Simulation summary

Ca2BeN2 in I4/mmm, using the Sr2BeN2 cell parameters
functional: r2SCAN meta-GGA
mean distance to the nearest neighbour: 1.923 Å
mean distance from the Ca site to its 5 nearest neighbours: 2.663 Å

BaSnSSe in Pmm2, using the SrSnSSe cell parameters
functional: HSE06 hybrid DFT
mean distance to the nearest neighbour: 2.854 Å
mean distance from the Ba site to its 6 nearest neighbours: 3.075 Å

FrKF2 in R-3m, -3.6% biaxial strain in the (0001) plane, other dimensions held
functional: r2SCAN meta-GGA
mean distance to the nearest neighbour: 2.738 Å
shortest distance from Fr to its first shell of neighbours: 2.969 Å
longest distance from Fr to its first shell of neighbours: 2.969 Å

TiCu2Sn in I4/mmm, using the TiPd2Sn cell parameters
functional: DFT (PBEsol)
mean distance to the nearest neighbour: 2.778 Å
mean distance from the Cu site to its 12 nearest neighbours: 2.854 Å

AgPdSn in Cm, on the lattice of AgInSn
functional: DFT (PBEsol)
mean distance to the nearest neighbour: 2.868 Å
mean distance from the Pd site to its 12 nearest neighbours: 3.121 Å

MgAgAs-type TiPtGe, +3% (110) biaxial strain, out-of-plane dimension fixed
functional: r2SCAN meta-GGA
mean distance to the nearest neighbour: 2.612 Å
shortest distance from Pt to its first shell of neighbours: 2.611 Å
longest distance from Pt to its first shell of neighbours: 2.643 Å

rocksalt PbTe, +3.6% strain along the [111] axis, no transverse cell relaxation
functional: r2SCAN meta-GGA
mean distance to the nearest neighbour: 3.307 Å
shortest distance from Pb to its first shell of neighbours: 3.307 Å
longest distance from Pb to its first shell of neighbours: 3.307 Å

Ta2Se in P4/nmm, -2.4% strain along the [110] axis, no transverse cell relaxation
functional: r2SCAN+D3(BJ)
mean distance to the nearest neighbour: 2.676 Å
shortest distance from Ta to its first shell of neighbours: 2.621 Å
longest distance from Ta to its first shell of neighbours: 3.323 Å

red ZnP2, -2.25% strain along the [001] axis, no transverse cell relaxation
functional: r2SCAN meta-GGA
mean distance to the nearest neighbour: 2.216 Å
shortest distance from Zn to its first shell of neighbours: 2.319 Å
longest distance from Zn to its first shell of neighbours: 2.374 Å

Be2CdZn2S5 in R3m, using the Be2CdZn2Se5 cell parameters
functional: r2SCAN meta-GGA
mean distance to the nearest neighbour: 2.324 Å
mean distance from the S site to its first shell of neighbours: 2.392 Å

BaSrAg2P2 in P-3m1, -3.6% biaxial strain in the (0001) plane, other dimensions held
functional: r2SCAN meta-GGA
mean distance to the nearest neighbour: 2.746 Å
shortest distance from Ba to its first shell of neighbours: 3.350 Å
longest distance from Ba to its first shell of neighbours: 3.367 Å

LaSc2In in P4/mmm, using the LaY2In cell parameters
functional: DFT (PBEsol)
mean distance to the nearest neighbour: 3.270 Å
mean distance from the Sc site to its 13 nearest neighbours: 3.490 Å

MgCdCu in P4/nmm, on the lattice of MgAgCu
functional: r2SCAN meta-GGA
mean distance to the nearest neighbour: 2.672 Å
mean distance from the Cd site to its 14 nearest neighbours: 3.081 Å

PdSe2 in Pa-3, +2.25% (001) biaxial strain, out-of-plane dimension fixed
functional: DFT (PBEsol)
mean distance to the nearest neighbour: 2.493 Å
longest distance from Se to its first shell of neighbours: 2.632 Å

Ta3Pd2 in I4/mmm, using the V3Pd2 cell parameters
functional: r2SCAN meta-GGA
mean distance to the nearest neighbour: 2.590 Å
mean distance from the Ta site to its first shell of neighbours: 2.745 Å

Janus SnSSe in P3m1, +3% strain along the [11-20] axis, no transverse cell relaxation
functional: r2SCAN+D3(BJ)
mean distance to the nearest neighbour: 2.617 Å
shortest distance from Sn to its first shell of neighbours: 2.587 Å
longest distance from Sn to its first shell of neighbours: 2.710 Å